Computed values

Calculations on AlPO₄ (P3₁) (temperature: 1200) with PET-MAD corrected by r²SCAN, by classical dynamics at 300 K yield a linear CTE at 300 K (MD, DFT-corrected potential) of -2.5 ppm/°C.